Computed values

According to GLLB-SC, Mg2ZnO3 (space group P-3m1) has an average electron effective mass of 0.39 m_0.
At the DFT-LDA level, trigonal ordered WS0.75Se1.25 (space group P3m1) (uniaxial [0001] strain of +1.5%) shows an average electron effective mass of 0.36 m_0.
According to PBE+D3(BJ), rhombohedral InGaCdO4 (space group R3m) (under +4.5% shear between [1-100] and [11-20]) (remark: doubtful: differences from other cells or methods may come from unequal k-meshes, smearings or other settings) has an average electron effective mass of 0.14 m_0.
According to DFT (PBE), trigonal ordered In0.375Ga0.625N (space group P3m1) (remark: doubtful: the gap is so narrow that the bands may be inverted) has an average electron effective mass of 0.06 m_0.
At the DFT (PBEsol) level, tetragonal BaLiTeF (space group P4/nmm) shows an average electron effective mass of 0.49 m_0.
At the DFT (PBE) level, cotunnite (lead(II) chloride) (under biaxial strain of +2.4% in the (010) plane) shows an average electron effective mass of 1.02 m_0.
At the DFT (PBEsol) level, monoclinic ordered Si0.875Ge0.125 (space group Cm) (remark: doubtful: the gap is so narrow that the bands may be inverted) shows an average electron effective mass of 0.28 m_0.
At the r2SCAN+D3(BJ) level, monoclinic ordered Mg0.125Zn0.875O (space group Pm) (uniaxial [010] strain of -0.8%) shows an average electron effective mass of 0.21 m_0.
At the DFT (PBE) level, tetragonal ScGaP2O8 (space group P-4) shows an average electron effective mass of 0.70 m_0.
At the vdW-DF-cx level, rhombohedral ZnTlGaO4 (space group R3m) (+2% strain along [11-20], no Poisson relaxation) (remark: doubtful: the gap is so narrow that the bands may be inverted) shows an average electron effective mass of 0.10 m_0.
According to DFT (PBE), rhombohedral ordered ScGe0.5Sn0.5O3 (space group R3) has an average electron effective mass of 0.84 m_0.
At the DFT (PBEsol) level, BaPbHfZrO6 (space group Pmmm) (-2% uniaxial strain along [010]) (remark: doubtful) shows an average electron effective mass of 0.59 m_0.
According to DFT-LDA, LiScO2 (space group P-6m2) (remark: doubtful) has an average electron effective mass of 0.83 m_0.
At the DFT (PBE) level, Y3Sc2InN6 (space group P2/m) (-0.75% uniaxial strain along [100]) shows an average electron effective mass of 0.26 m_0.
At the DFT (PBE) level, orthorhombic ordered Hf0.5Ti0.5O2 (space group Pmmm) (+1.5% strain along [010], no Poisson relaxation) (remark: doubtful) shows an average electron effective mass of 1.02 m_0.
At the r2SCAN meta-GGA level, cubic rubidium lead iodide (space group Pm-3m) shows an average electron effective mass of 0.18 m_0.